Computed values

Fe4 Ni1 Pt1(110) surface [Pmmm], 6.2 Å film; PBEsol+DMFT; largest persistent d-electron local moment in the paramagnet 2.610 μB; maximum instantaneous local moment of a d shell 2.818 μB
F4 Tl2 Zn1(001) surface [I4/mmm], 6.9 Å film; HISS; EA 1.7 eV
B1 Mg1 Rh3 [Pm-3m], neutral B on the Rh site, 35-atom cell, from the pure elements; r2SCAN; E_f 0.4 eV
Al5 Co2 Pt1 Ru2 [P4mm], neutral Al monovacancy (site 1 of 5), 40-atom cell; BEEF-vdW (remark: doubtful); total magnetization of the cell 0.001 μB
Al1 As1 Ga2 Se3(010) surface [Cm], 9.7 Å film; HSE06 (remark: doubtful: the cell's symmetry or starting geometry may have kept it from a lower structure); computed E_g (direct) 1.957 eV
Ge1 Ir1 Ti1 [Pnma]; BEEF-vdW (remark: doubtful: it includes the strain energy of another functional's geometry); formation enthalpy -0.7 eV/atom
K1 S2 Ti1(11-20) surface [R3m], 3.5 Å film; TM; E_vac − E_F 3.0 eV
Hf2 N2 Se1(11-20) surface [P6_3/mmc], 3.6 Å film; HSE06; computed E_g (direct) 2.180 eV
C2 Ge1 In1 Ti4(11-20) surface [P-6m2], 6.2 Å film; r2SCAN; E_surf 2.4 J/m^2
CuP4 [P21/c], (010) surface, 9.7 Å film; HSE06; computed VBM–CBM gap 0.0 eV
Al3 Cu1 Y3 [P-1], substitutional Si on the Al site (next to 2 Al), 1 in 12; PBEsol; substitutional energy -1.2 eV
As2 Ga3 Sb1 [P31m], substitutional Te on the As site (site 2 of 2), 1 in 12; PBEsol+D3(BJ) (remark: doubtful: it includes the strain energy of another functional's geometry); substitutional energy 0.6 eV